Computed values

We ran r2SCAN with spin–orbit coupling on cubic SnV4S8 [F-43m, No. 216] and found that its orbital moments (spins along c, V) is -0.021 μB and its orbital moments (spins along a, V) is -0.025 μB.